Relaxed structures from a DFT study of the reaction SiH(NMe2)3 → SiH(NMe2)2* + NMe2* (dissociative adsorption) on bare wurtzite ZnO(10-10)

They can include metastable forms and reference structures, such as a clean host or a free molecule. Learned potentials proposed many of the starting structures, and made any amorphous part.

A slab (C6H19N3O64SiZn64), relaxed in r2SCAN+rVV10 with the first 64 atoms held:
157
Lattice="12.9027 0 0 0 10.3924 0 0 0 27.5" pbc="T T F"
O 1.611 1.972 6
O 4.837 1.972 6
O 8.062 1.972 6
O 11.288 1.972 6
O 1.611 7.168 6
O 4.837 7.168 6
O 8.062 7.168 6
O 11.288 7.168 6
Zn 1.607 0.163 6.344
Zn 4.833 0.163 6.344
Zn 8.059 0.163 6.344
Zn 11.284 0.163 6.344
Zn 1.607 5.359 6.344
Zn 4.833 5.359 6.344
Zn 8.059 5.359 6.344
Zn 11.284 5.359 6.344
Zn 3.224 2.578 6.815
Zn 6.45 2.578 6.815
Zn 9.675 2.578 6.815
Zn 12.901 2.578 6.815
Zn 3.224 7.774 6.815
Zn 6.45 7.774 6.815
Zn 9.675 7.774 6.815
Zn 12.901 7.774 6.815
O 3.22 4.541 6.964
O 6.446 4.541 6.964
O 9.671 4.541 6.964
O 12.897 4.541 6.964
O 3.22 9.737 6.964
O 6.446 9.737 6.964
O 9.671 9.737 6.964
O 12.897 9.737 6.964
O 0.003 1.941 8.765
O 3.228 1.941 8.765
O 6.454 1.941 8.765
O 9.68 1.941 8.765
O 0.003 7.137 8.765
O 3.228 7.137 8.765
O 6.454 7.137 8.765
O 9.68 7.137 8.765
Zn -0.001 5.179 8.878
Zn 3.225 5.179 8.878
Zn 6.45 5.179 8.878
Zn 9.676 5.179 8.878
Zn -0.001 10.376 8.878
Zn 3.225 10.376 8.878
Zn 6.45 10.376 8.878
Zn 9.676 10.376 8.878
Zn 1.616 2.556 9.675
Zn 4.841 2.556 9.675
Zn 8.067 2.556 9.675
Zn 11.293 2.556 9.675
Zn 1.616 7.752 9.675
Zn 4.841 7.752 9.675
Zn 8.067 7.752 9.675
Zn 11.293 7.752 9.675
O 1.612 4.53 9.758
O 4.838 4.53 9.758
O 8.064 4.53 9.758
O 11.289 4.53 9.758
O 1.612 9.726 9.758
O 4.838 9.726 9.758
O 8.064 9.726 9.758
O 11.289 9.726 9.758
O 1.601 1.936 11.561
O 4.821 1.945 11.574
O 8.085 1.946 11.575
O 11.305 1.936 11.561
Zn 1.621 5.145 11.636
Zn 8.057 5.15 11.64
Zn 11.282 5.146 11.636
Zn 4.847 5.151 11.64
O 1.623 7.125 11.553
O 4.849 7.128 11.557
O 8.057 7.128 11.556
O 11.283 7.126 11.554
Zn 1.612 10.364 11.633
Zn 4.842 10.365 11.637
Zn 8.062 10.366 11.637
Zn 11.292 10.364 11.633
Zn 6.453 2.585 12.427
Zn 0.002 7.769 12.413
Zn 3.234 7.776 12.426
Zn 6.453 7.782 12.44
Zn 9.672 7.775 12.425
Zn 0.001 2.575 12.513
Zn 3.187 2.58 12.484
Zn 9.72 2.58 12.484
O 0 4.536 12.51
O 3.238 4.54 12.542
O 9.666 4.54 12.543
O 0.001 9.726 12.54
O 3.228 9.736 12.546
O 9.676 9.736 12.545
O 6.452 4.544 12.574
O 6.452 9.743 12.564
O 0.002 7.114 14.318
O 3.247 7.131 14.338
O 9.659 7.13 14.338
O 0.001 1.949 14.384
O 3.183 1.965 14.394
O 6.453 1.954 14.351
O 9.724 1.965 14.394
Zn 0 5.123 14.438
O 6.454 7.15 14.363
Zn 3.219 0.002 14.465
Zn 9.685 0.002 14.464
Zn 3.219 5.151 14.479
Zn 6.453 5.18 14.524
Zn 9.685 5.15 14.48
Zn 0.001 10.386 14.457
Zn 6.451 10.384 14.51
Zn 4.823 2.768 14.934
Zn 8.084 2.766 14.934
Zn 1.613 7.928 14.912
Zn 11.293 7.927 14.911
Zn 4.837 7.983 14.95
Zn 8.071 7.985 14.949
Zn 1.572 2.684 15.294
Zn 11.335 2.684 15.296
O 1.608 4.577 15.281
O 4.834 4.57 15.346
O 8.07 4.568 15.346
O 11.296 4.578 15.285
O 1.612 9.735 15.298
O 11.292 9.734 15.296
O 4.826 9.788 15.335
O 8.079 9.79 15.334
H 2.433 0.337 17.129
H 10.471 0.335 17.119
H 0.001 0.083 17.186
H 9.365 1.715 17.249
H 3.537 1.719 17.254
N 1.486 2.223 17.383
N 11.415 2.22 17.388
C 2.613 1.283 17.643
C 10.288 1.277 17.639
H 2.725 3.911 17.63
H 10.175 3.91 17.621
H 1.024 4.245 17.848
Si 0 1.368 17.885
H 11.873 4.24 17.87
C 1.8 3.511 18.049
C 11.093 3.506 18.054
H 2.741 1.115 18.719
H 10.156 1.103 18.713
H 1.931 3.367 19.127
H 10.943 3.358 19.129
H 0.051 9.35 19.222
N 0.003 1.028 19.562
C 0.06 10.055 20.052
H 12.872 3.019 20.247
C 0.002 2.002 20.636
H 0.973 9.882 20.638
H 12.104 9.833 20.699
H 0.903 1.909 21.258
H 12.035 1.865 21.293

A slab (C6H19N3O64SiZn64), relaxed in r2SCAN+rVV10 with the first 64 atoms held:
157
Lattice="12.9027 0 0 0 10.3924 0 0 0 27.5" pbc="T T F"
O 1.611 1.972 6
O 4.837 1.972 6
O 8.062 1.972 6
O 11.288 1.972 6
O 1.611 7.168 6
O 4.837 7.168 6
O 8.062 7.168 6
O 11.288 7.168 6
Zn 1.607 0.163 6.344
Zn 4.833 0.163 6.344
Zn 8.059 0.163 6.344
Zn 11.284 0.163 6.344
Zn 1.607 5.359 6.344
Zn 4.833 5.359 6.344
Zn 8.059 5.359 6.344
Zn 11.284 5.359 6.344
Zn 3.224 2.578 6.815
Zn 6.45 2.578 6.815
Zn 9.675 2.578 6.815
Zn 12.901 2.578 6.815
Zn 3.224 7.774 6.815
Zn 6.45 7.774 6.815
Zn 9.675 7.774 6.815
Zn 12.901 7.774 6.815
O 3.22 4.541 6.964
O 6.446 4.541 6.964
O 9.671 4.541 6.964
O 12.897 4.541 6.964
O 3.22 9.737 6.964
O 6.446 9.737 6.964
O 9.671 9.737 6.964
O 12.897 9.737 6.964
O 0.003 1.941 8.765
O 3.228 1.941 8.765
O 6.454 1.941 8.765
O 9.68 1.941 8.765
O 0.003 7.137 8.765
O 3.228 7.137 8.765
O 6.454 7.137 8.765
O 9.68 7.137 8.765
Zn -0.001 5.179 8.878
Zn 3.225 5.179 8.878
Zn 6.45 5.179 8.878
Zn 9.676 5.179 8.878
Zn -0.001 10.376 8.878
Zn 3.225 10.376 8.878
Zn 6.45 10.376 8.878
Zn 9.676 10.376 8.878
Zn 1.616 2.556 9.675
Zn 4.841 2.556 9.675
Zn 8.067 2.556 9.675
Zn 11.293 2.556 9.675
Zn 1.616 7.752 9.675
Zn 4.841 7.752 9.675
Zn 8.067 7.752 9.675
Zn 11.293 7.752 9.675
O 1.612 4.53 9.758
O 4.838 4.53 9.758
O 8.064 4.53 9.758
O 11.289 4.53 9.758
O 1.612 9.726 9.758
O 4.838 9.726 9.758
O 8.064 9.726 9.758
O 11.289 9.726 9.758
O 1.622 1.933 11.557
O 4.832 1.933 11.556
O 8.055 1.929 11.553
O 11.302 1.929 11.553
Zn 1.615 5.169 11.639
Zn 4.836 5.169 11.639
Zn 8.063 5.167 11.634
Zn 11.292 5.167 11.634
O 1.595 7.142 11.575
O 4.86 7.142 11.575
O 8.077 7.132 11.563
O 11.28 7.132 11.562
Zn 1.62 10.348 11.638
Zn 4.833 10.348 11.639
Zn 8.056 10.342 11.636
Zn 11.299 10.342 11.636
Zn 0.008 2.584 12.426
Zn 3.227 2.588 12.439
Zn 6.445 2.584 12.426
Zn 9.679 2.574 12.409
Zn 3.228 7.782 12.424
O 9.678 4.531 12.531
Zn 6.492 7.772 12.489
Zn 9.679 7.772 12.508
Zn 12.865 7.772 12.488
O 0.012 9.733 12.54
O 6.441 9.732 12.542
O 9.677 9.732 12.508
O 0.003 4.544 12.554
O 3.225 4.548 12.565
O 6.448 4.543 12.552
O 3.227 9.741 12.569
O 0.024 1.937 14.336
O 6.431 1.934 14.336
O 9.678 1.913 14.308
O 3.229 7.151 14.348
O 3.227 1.961 14.361
Zn 9.678 5.195 14.448
O 6.496 7.159 14.407
O 9.682 7.151 14.384
O 12.863 7.159 14.405
Zn 9.677 10.32 14.437
Zn 3.225 5.189 14.511
Zn 6.464 5.194 14.481
Zn 12.887 5.194 14.484
Zn 6.458 10.348 14.475
Zn -0.001 10.35 14.472
Zn 3.228 10.385 14.514
Zn 8.069 2.727 14.904
Zn 11.287 2.725 14.906
Zn 1.602 7.967 14.931
Zn 4.855 7.967 14.934
Zn 1.61 2.794 14.952
Zn 4.845 2.791 14.951
O 8.077 4.532 15.284
O 11.276 4.53 15.29
O 1.599 4.598 15.343
O 4.85 4.596 15.34
Zn 8.109 7.875 15.289
Zn 11.254 7.882 15.287
O 1.614 9.77 15.337
O 4.841 9.77 15.34
O 8.069 9.777 15.282
O 11.289 9.784 15.277
H 7.003 5.824 17.326
H 12.448 5.892 17.346
H 10.755 5.487 17.434
N 8.209 7.551 17.411
N 11.18 7.574 17.408
H 6.144 8.002 17.436
H 0.331 8.085 17.408
H 8.707 5.483 17.477
H 7.198 9.417 17.492
H 12.142 9.466 17.498
H 9.678 9.711 17.577
C 7.922 6.155 17.813
C 11.501 6.184 17.806
C 7.07 8.4 17.861
C 12.303 8.449 17.853
Si 9.689 8.322 18.045
H 7.784 6.082 18.897
H 11.608 6.103 18.894
H 12.409 8.425 18.943
H 6.978 8.388 18.954
H 9.685 0.075 19.795
N 9.692 8.369 19.754
H 9.694 6.287 20.071
C 9.68 9.623 20.484
C 9.672 7.218 20.636
H 8.786 9.705 21.116
H 10.558 9.709 21.137
H 8.768 7.21 21.26
H 10.539 7.221 21.31

A slab (C6H19N3O64SiZn64), relaxed in r2SCAN+rVV10 with the first 64 atoms held:
157
Lattice="12.9027 0 0 0 10.3924 0 0 0 27.5" pbc="T T F"
O 1.611 1.972 6
O 4.837 1.972 6
O 8.062 1.972 6
O 11.288 1.972 6
O 1.611 7.168 6
O 4.837 7.168 6
O 8.062 7.168 6
O 11.288 7.168 6
Zn 1.607 0.163 6.344
Zn 4.833 0.163 6.344
Zn 8.059 0.163 6.344
Zn 11.284 0.163 6.344
Zn 1.607 5.359 6.344
Zn 4.833 5.359 6.344
Zn 8.059 5.359 6.344
Zn 11.284 5.359 6.344
Zn 3.224 2.578 6.815
Zn 6.45 2.578 6.815
Zn 9.675 2.578 6.815
Zn 12.901 2.578 6.815
Zn 3.224 7.774 6.815
Zn 6.45 7.774 6.815
Zn 9.675 7.774 6.815
Zn 12.901 7.774 6.815
O 3.22 4.541 6.964
O 6.446 4.541 6.964
O 9.671 4.541 6.964
O 12.897 4.541 6.964
O 3.22 9.737 6.964
O 6.446 9.737 6.964
O 9.671 9.737 6.964
O 12.897 9.737 6.964
O 0.003 1.941 8.765
O 3.228 1.941 8.765
O 6.454 1.941 8.765
O 9.68 1.941 8.765
O 0.003 7.137 8.765
O 3.228 7.137 8.765
O 6.454 7.137 8.765
O 9.68 7.137 8.765
Zn -0.001 5.179 8.878
Zn 3.225 5.179 8.878
Zn 6.45 5.179 8.878
Zn 9.676 5.179 8.878
Zn -0.001 10.376 8.878
Zn 3.225 10.376 8.878
Zn 6.45 10.376 8.878
Zn 9.676 10.376 8.878
Zn 1.616 2.556 9.675
Zn 4.841 2.556 9.675
Zn 8.067 2.556 9.675
Zn 11.293 2.556 9.675
Zn 1.616 7.752 9.675
Zn 4.841 7.752 9.675
Zn 8.067 7.752 9.675
Zn 11.293 7.752 9.675
O 1.612 4.53 9.758
O 4.838 4.53 9.758
O 8.064 4.53 9.758
O 11.289 4.53 9.758
O 1.612 9.726 9.758
O 4.838 9.726 9.758
O 8.064 9.726 9.758
O 11.289 9.726 9.758
O 1.627 1.931 11.553
O 4.842 1.935 11.562
O 8.057 1.93 11.555
O 11.286 1.934 11.559
Zn 1.62 5.167 11.636
Zn 4.837 5.159 11.644
Zn 8.062 5.171 11.638
Zn 11.293 5.157 11.637
O 1.602 7.135 11.564
O 4.831 7.134 11.567
O 8.083 7.143 11.577
O 11.284 7.123 11.551
Zn 1.628 10.347 11.632
Zn 8.056 10.344 11.638
Zn 11.278 10.348 11.635
Zn 4.844 10.351 11.641
Zn 0.009 2.576 12.417
Zn 3.229 2.584 12.441
Zn 6.453 2.586 12.44
Zn 9.668 2.586 12.425
Zn 6.454 7.779 12.435
O 0.009 4.532 12.539
O 9.674 4.544 12.549
Zn 3.207 7.776 12.458
Zn 9.713 7.767 12.5
Zn 12.879 7.775 12.471
O 0.005 9.735 12.502
O 9.666 9.728 12.536
O 3.225 4.543 12.567
O 6.453 4.545 12.562
O 3.235 9.736 12.553
O 6.449 9.738 12.568
O 0.034 1.916 14.322
O 9.647 1.929 14.331
O 12.847 7.156 14.344
O 3.221 1.945 14.359
O 6.459 1.952 14.359
O 3.212 7.145 14.373
O 6.443 7.149 14.358
O 9.724 7.16 14.416
Zn 0.017 10.325 14.422
Zn 3.224 5.183 14.513
Zn 6.453 5.186 14.509
Zn 9.701 5.192 14.481
Zn 12.9 5.201 14.46
Zn 9.666 10.343 14.467
Zn 3.215 10.363 14.493
Zn 6.458 10.377 14.515
Zn 11.297 2.688 14.9
Zn 1.607 2.784 14.951
Zn 4.838 2.763 14.959
Zn 8.07 2.797 14.955
Zn 8.077 7.945 14.954
Zn 4.827 7.98 14.958
Zn 1.574 7.882 15.084
O 11.307 4.497 15.261
O 1.598 4.587 15.349
O 4.84 4.569 15.332
O 8.083 4.602 15.335
Zn 11.311 7.908 15.332
O 1.611 9.735 15.295
O 4.835 9.785 15.338
O 8.065 9.753 15.342
O 11.297 9.808 15.259
H 0.989 7.171 16.783
H 12.204 0.009 17.132
H 0.89 0.717 17.34
H 11.654 5.472 17.266
H 9.991 6.024 17.269
N 11.409 7.588 17.429
C 10.973 6.193 17.717
H 9.421 8.215 17.73
H 10.588 9.528 17.711
C 0.086 0.187 17.866
H 1.353 5.189 17.857
Si 0.218 7.752 17.954
C 10.425 8.51 18.047
H 2.627 9.95 18.335
N 0.607 9.335 18.414
H 12.61 0.831 18.67
H 10.904 6.024 18.797
C 1.127 5.323 18.917
H 10.467 8.461 19.14
C 1.901 9.55 19.056
H 0.367 4.582 19.2
N 0.668 6.674 19.188
H 2.035 5.108 19.492
H 2.293 8.619 19.464
H 1.799 10.269 19.876
C 0.356 6.91 20.583
H 0.038 7.943 20.733
H 12.459 6.245 20.939
H 1.237 6.731 21.212

A slab (C6H19N3O64SiZn64), relaxed in r2SCAN+rVV10 with the first 64 atoms held:
157
Lattice="12.9027 0 0 0 10.3924 0 0 0 27.5" pbc="T T F"
O 1.611 1.972 6
O 4.837 1.972 6
O 8.062 1.972 6
O 11.288 1.972 6
O 1.611 7.168 6
O 4.837 7.168 6
O 8.062 7.168 6
O 11.288 7.168 6
Zn 1.607 0.163 6.344
Zn 4.833 0.163 6.344
Zn 8.059 0.163 6.344
Zn 11.284 0.163 6.344
Zn 1.607 5.359 6.344
Zn 4.833 5.359 6.344
Zn 8.059 5.359 6.344
Zn 11.284 5.359 6.344
Zn 3.224 2.578 6.815
Zn 6.45 2.578 6.815
Zn 9.676 2.578 6.815
Zn 12.901 2.578 6.815
Zn 3.224 7.774 6.815
Zn 6.45 7.774 6.815
Zn 9.676 7.774 6.815
Zn 12.901 7.774 6.815
O 3.22 4.541 6.964
O 6.446 4.541 6.964
O 9.672 4.541 6.964
O 12.897 4.541 6.964
O 3.22 9.737 6.964
O 6.446 9.737 6.964
O 9.672 9.737 6.964
O 12.897 9.737 6.964
O 0.003 1.941 8.765
O 3.228 1.941 8.765
O 6.454 1.941 8.765
O 9.68 1.941 8.765
O 0.003 7.137 8.765
O 3.228 7.137 8.765
O 6.454 7.137 8.765
O 9.68 7.137 8.765
Zn -0.001 5.179 8.878
Zn 3.225 5.179 8.878
Zn 6.45 5.179 8.878
Zn 9.676 5.179 8.878
Zn -0.001 10.376 8.878
Zn 3.225 10.376 8.878
Zn 6.45 10.376 8.878
Zn 9.676 10.376 8.878
Zn 1.616 2.556 9.675
Zn 4.841 2.556 9.675
Zn 8.067 2.556 9.675
Zn 11.293 2.556 9.675
Zn 1.616 7.752 9.675
Zn 4.841 7.752 9.675
Zn 8.067 7.752 9.675
Zn 11.293 7.752 9.675
O 1.612 4.53 9.758
O 4.838 4.53 9.758
O 8.064 4.53 9.758
O 11.289 4.53 9.758
O 1.612 9.726 9.758
O 4.838 9.726 9.758
O 8.064 9.726 9.758
O 11.289 9.726 9.758
O 1.596 1.946 11.574
O 4.859 1.946 11.574
O 8.079 1.935 11.561
O 11.278 1.935 11.561
Zn 8.056 5.146 11.636
Zn 11.299 5.146 11.637
Zn 1.622 5.151 11.64
Zn 4.831 5.151 11.64
O 1.623 7.128 11.557
O 4.831 7.128 11.556
O 8.057 7.125 11.554
O 11.3 7.125 11.554
Zn 1.616 10.366 11.638
Zn 4.837 10.366 11.638
Zn 8.067 10.363 11.634
Zn 11.288 10.363 11.634
Zn 3.227 2.585 12.428
Zn 0.008 7.776 12.426
Zn 3.227 7.783 12.44
Zn 6.446 7.777 12.426
Zn 9.679 7.767 12.413
Zn 6.494 2.579 12.485
Zn 9.678 2.575 12.512
Zn 12.863 2.579 12.484
O 0.013 4.539 12.542
O 6.44 4.54 12.543
O 9.677 4.536 12.508
O 0.002 9.737 12.547
O 6.451 9.737 12.547
O 9.678 9.725 12.542
O 3.226 4.544 12.574
O 3.226 9.743 12.564
O 0.021 7.131 14.337
O 6.434 7.131 14.337
O 9.678 7.115 14.318
O 9.678 1.949 14.383
O 3.227 1.956 14.351
O 6.497 1.965 14.394
O 12.86 1.965 14.394
Zn 9.677 5.123 14.437
O 3.227 7.151 14.362
Zn 6.46 0.003 14.467
Zn 12.896 0.002 14.467
Zn 3.227 5.181 14.523
Zn 6.46 5.151 14.479
Zn 12.897 5.151 14.478
Zn 3.227 10.386 14.51
Zn 9.679 10.386 14.46
Zn 1.596 2.768 14.933
Zn 4.858 2.769 14.934
Zn 8.067 7.93 14.911
Zn 11.289 7.929 14.911
Zn 1.61 7.985 14.949
Zn 4.844 7.984 14.949
Zn 8.109 2.682 15.296
Zn 11.247 2.683 15.294
O 1.609 4.57 15.346
O 4.845 4.571 15.346
O 8.071 4.576 15.281
O 11.285 4.577 15.278
O 8.067 9.736 15.299
O 11.29 9.735 15.3
O 1.601 9.79 15.335
O 4.853 9.789 15.335
H 7.248 0.334 17.135
H 12.108 0.338 17.14
H 9.678 0.086 17.197
H 0.31 1.719 17.25
H 6.14 1.713 17.245
N 8.189 2.224 17.388
N 11.163 2.227 17.383
C 7.063 1.282 17.644
C 12.29 1.288 17.646
H 6.948 3.913 17.616
H 12.405 3.913 17.627
H 10.704 4.253 17.833
Si 9.677 1.375 17.89
H 8.646 4.247 17.857
C 7.867 3.513 18.048
C 11.477 3.518 18.043
H 6.927 1.12 18.719
H 12.422 1.13 18.723
H 7.72 3.37 19.124
H 11.602 3.38 19.123
H 9.727 9.364 19.245
N 9.681 1.046 19.568
C 9.733 10.077 20.07
H 9.645 3.041 20.241
C 9.682 2.027 20.635
H 8.871 9.861 20.714
H 10.643 9.907 20.661
H 8.815 1.893 21.297
H 10.585 1.94 21.254

A slab (C6H19N3O64SiZn64), relaxed in r2SCAN+rVV10 with the first 64 atoms held:
157
Lattice="12.9027 0 0 0 10.3924 0 0 0 27.5" pbc="T T F"
O 1.611 1.972 6
O 4.837 1.972 6
O 8.062 1.972 6
O 11.288 1.972 6
O 1.611 7.168 6
O 4.837 7.168 6
O 8.062 7.168 6
O 11.288 7.168 6
Zn 1.607 0.163 6.344
Zn 4.833 0.163 6.344
Zn 8.059 0.163 6.344
Zn 11.284 0.163 6.344
Zn 1.607 5.359 6.344
Zn 4.833 5.359 6.344
Zn 8.059 5.359 6.344
Zn 11.284 5.359 6.344
Zn 3.224 2.578 6.815
Zn 6.45 2.578 6.815
Zn 9.675 2.578 6.815
Zn 12.901 2.578 6.815
Zn 3.224 7.774 6.815
Zn 6.45 7.774 6.815
Zn 9.675 7.774 6.815
Zn 12.901 7.774 6.815
O 3.22 4.541 6.964
O 6.446 4.541 6.964
O 9.671 4.541 6.964
O 12.897 4.541 6.964
O 3.22 9.737 6.964
O 6.446 9.737 6.964
O 9.671 9.737 6.964
O 12.897 9.737 6.964
O 0.003 1.941 8.765
O 3.228 1.941 8.765
O 6.454 1.941 8.765
O 9.68 1.941 8.765
O 0.003 7.137 8.765
O 3.228 7.137 8.765
O 6.454 7.137 8.765
O 9.68 7.137 8.765
Zn -0.001 5.179 8.878
Zn 3.225 5.179 8.878
Zn 6.45 5.179 8.878
Zn 9.676 5.179 8.878
Zn -0.001 10.376 8.878
Zn 3.225 10.376 8.878
Zn 6.45 10.376 8.878
Zn 9.676 10.376 8.878
Zn 1.616 2.556 9.675
Zn 4.841 2.556 9.675
Zn 8.067 2.556 9.675
Zn 11.293 2.556 9.675
Zn 1.616 7.752 9.675
Zn 4.841 7.752 9.675
Zn 8.067 7.752 9.675
Zn 11.293 7.752 9.675
O 1.612 4.53 9.758
O 4.838 4.53 9.758
O 8.064 4.53 9.758
O 11.289 4.53 9.758
O 1.612 9.726 9.758
O 4.838 9.726 9.758
O 8.064 9.726 9.758
O 11.289 9.726 9.758
O 11.286 1.937 11.547
O 11.291 7.124 11.54
O 1.603 1.93 11.555
O 4.844 1.929 11.563
O 8.096 1.931 11.571
Zn 1.619 5.17 11.636
Zn 4.841 5.154 11.641
Zn 8.068 5.161 11.64
Zn 11.285 5.154 11.635
O 1.598 7.146 11.57
O 4.835 7.131 11.565
O 8.081 7.139 11.568
Zn 4.827 10.346 11.644
Zn 8.074 10.35 11.639
Zn 1.6 10.352 11.639
Zn 11.293 10.37 11.614
Zn 3.22 2.576 12.429
Zn 6.47 2.57 12.432
Zn 12.881 2.611 12.438
Zn 3.217 7.776 12.445
Zn 6.459 7.774 12.437
Zn 9.712 2.584 12.494
O 3.227 4.536 12.55
O 6.454 4.53 12.545
O 9.675 4.54 12.546
O 0.005 4.565 12.538
Zn 12.868 7.748 12.482
Zn 9.713 7.761 12.473
O 6.452 9.734 12.541
O 3.21 9.737 12.565
O 9.706 9.734 12.56
O 12.876 9.721 12.56
O 0.001 1.922 14.284
O 3.218 1.933 14.349
O 9.75 7.151 14.349
O 6.482 1.932 14.357
O 9.72 1.925 14.389
O 3.221 7.146 14.367
O 6.437 7.124 14.351
O 12.843 7.182 14.379
Zn 0.025 10.372 14.415
Zn 9.631 10.364 14.427
Zn 3.23 5.174 14.497
Zn 6.446 5.157 14.491
Zn 9.725 5.16 14.486
Zn 12.872 5.183 14.483
Zn 3.195 10.362 14.514
Zn 6.456 10.354 14.485
Zn 4.846 2.735 14.945
Zn 1.589 2.781 14.906
Zn 8.102 2.78 14.945
Zn 1.585 7.914 14.99
Zn 8.097 7.851 14.96
Zn 4.841 7.968 14.966
Zn 11.346 2.616 15.318
O 4.837 4.543 15.311
O 11.303 4.499 15.296
O 1.601 4.587 15.297
O 8.08 4.589 15.3
O 1.57 9.74 15.341
O 8.07 9.678 15.25
O 4.831 9.779 15.321
Zn 11.284 7.641 15.471
O 11.275 9.906 15.562
H 0.868 1.073 16.728
H 8.731 1.29 16.865
N 11.768 1.715 17.131
H 0.68 2.82 17.168
Si 11.259 10.33 17.172
N 11.159 7.449 17.349
C 0.332 1.794 17.354
H 10.03 5.624 17.417
H 9.081 7.123 17.376
H 7.733 0.059 17.611
H 12.595 5.896 17.711
H 0.321 7.556 17.716
C 8.608 0.692 17.774
C 10.007 6.67 17.762
H 12.357 9.736 17.947
H 10.075 2.71 17.957
C 12.356 6.939 17.983
N 9.791 10.289 18.027
H 11.599 3.573 18.108
C 11.136 2.584 18.154
H 0.575 1.55 18.394
H 8.406 1.375 18.611
H 9.916 6.649 18.861
H 12.268 6.974 19.083
H 11.264 2.175 19.162
H 8.805 8.88 19.244
C 9.683 9.536 19.264
H 10.564 8.913 19.405
H 9.579 10.211 20.123

A slab (C6H19N3O64SiZn64), relaxed in r2SCAN+rVV10 with the first 64 atoms held:
157
Lattice="12.9027 0 0 0 10.3924 0 0 0 27.5" pbc="T T F"
O 1.611 1.972 6
O 4.837 1.972 6
O 8.062 1.972 6
O 11.288 1.972 6
O 1.611 7.168 6
O 4.837 7.168 6
O 8.062 7.168 6
O 11.288 7.168 6
Zn 1.607 0.163 6.344
Zn 4.833 0.163 6.344
Zn 8.059 0.163 6.344
Zn 11.284 0.163 6.344
Zn 1.607 5.359 6.344
Zn 4.833 5.359 6.344
Zn 8.059 5.359 6.344
Zn 11.284 5.359 6.344
Zn 3.224 2.578 6.815
Zn 6.45 2.578 6.815
Zn 9.675 2.578 6.815
Zn 12.901 2.578 6.815
Zn 3.224 7.774 6.815
Zn 6.45 7.774 6.815
Zn 9.675 7.774 6.815
Zn 12.901 7.774 6.815
O 3.22 4.541 6.964
O 6.446 4.541 6.964
O 9.671 4.541 6.964
O 12.897 4.541 6.964
O 3.22 9.737 6.964
O 6.446 9.737 6.964
O 9.671 9.737 6.964
O 12.897 9.737 6.964
O 0.003 1.941 8.765
O 3.228 1.941 8.765
O 6.454 1.941 8.765
O 9.68 1.941 8.765
O 0.003 7.137 8.765
O 3.228 7.137 8.765
O 6.454 7.137 8.765
O 9.68 7.137 8.765
Zn -0.001 5.179 8.878
Zn 3.225 5.179 8.878
Zn 6.45 5.179 8.878
Zn 9.676 5.179 8.878
Zn -0.001 10.376 8.878
Zn 3.225 10.376 8.878
Zn 6.45 10.376 8.878
Zn 9.676 10.376 8.878
Zn 1.616 2.556 9.675
Zn 4.841 2.556 9.675
Zn 8.067 2.556 9.675
Zn 11.293 2.556 9.675
Zn 1.616 7.752 9.675
Zn 4.841 7.752 9.675
Zn 8.067 7.752 9.675
Zn 11.293 7.752 9.675
O 1.612 4.53 9.758
O 4.838 4.53 9.758
O 8.064 4.53 9.758
O 11.289 4.53 9.758
O 1.612 9.726 9.758
O 4.838 9.726 9.758
O 8.064 9.726 9.758
O 11.289 9.726 9.758
O 11.288 1.936 11.545
O 11.291 7.125 11.54
O 1.603 1.93 11.555
O 4.844 1.93 11.563
O 8.097 1.931 11.571
Zn 1.619 5.17 11.636
Zn 4.841 5.154 11.641
Zn 8.069 5.16 11.64
Zn 11.284 5.155 11.634
O 1.598 7.146 11.571
O 4.837 7.132 11.565
O 8.08 7.139 11.567
Zn 4.828 10.347 11.644
Zn 8.074 10.35 11.639
Zn 1.599 10.352 11.639
Zn 11.294 10.37 11.614
Zn 3.219 2.576 12.429
Zn 6.471 2.571 12.431
Zn 12.881 2.613 12.438
Zn 3.219 7.777 12.444
Zn 6.461 7.773 12.44
Zn 9.714 2.583 12.493
O 3.226 4.537 12.549
O 6.454 4.53 12.545
O 9.676 4.539 12.545
O 0.004 4.568 12.539
Zn 12.867 7.748 12.482
Zn 9.711 7.761 12.473
O 6.452 9.733 12.539
O 3.21 9.738 12.563
O 9.707 9.735 12.559
O 12.876 9.72 12.562
O 0 1.928 14.284
O 3.218 1.934 14.348
O 9.751 7.146 14.343
O 6.482 1.93 14.355
O 9.725 1.927 14.387
O 3.222 7.146 14.366
O 6.441 7.123 14.354
O 12.841 7.179 14.383
Zn 0.022 10.38 14.415
Zn 9.631 10.366 14.426
Zn 3.231 5.174 14.496
Zn 6.449 5.156 14.492
Zn 9.725 5.156 14.486
Zn 12.869 5.178 14.485
Zn 3.198 10.362 14.512
Zn 6.457 10.351 14.483
Zn 4.849 2.734 14.943
Zn 1.59 2.782 14.908
Zn 8.104 2.776 14.943
Zn 8.102 7.843 14.974
Zn 1.587 7.916 14.981
Zn 4.844 7.967 14.965
O 8.071 9.675 15.246
Zn 11.347 2.615 15.331
O 4.838 4.542 15.31
O 11.301 4.502 15.307
O 1.601 4.59 15.295
O 8.081 4.584 15.303
O 1.569 9.74 15.334
O 4.832 9.779 15.319
Zn 11.286 7.655 15.459
O 11.275 9.915 15.561
H 0.866 1.037 16.707
H 8.768 1.357 16.798
N 11.778 1.704 17.133
H 0.707 2.783 17.158
Si 11.24 10.317 17.178
C 0.345 1.762 17.341
H 9.79 5.826 17.342
H 8.963 7.402 17.307
N 11.06 7.563 17.34
H 7.709 0.172 17.543
C 8.602 0.78 17.715
C 9.84 6.864 17.706
H 12.368 5.928 17.808
H 0.205 7.541 17.81
H 10.118 2.73 17.987
C 12.189 6.99 18.048
H 12.33 9.749 17.985
N 9.752 10.345 18.007
H 11.663 3.55 18.141
C 11.176 2.573 18.173
H 0.595 1.509 18.378
H 8.402 1.489 18.531
H 9.712 6.832 18.798
H 12.048 7.056 19.14
H 11.303 2.144 19.174
H 8.705 9.03 19.279
C 9.608 9.651 19.273
H 10.466 9.002 19.448
H 9.53 10.365 20.105
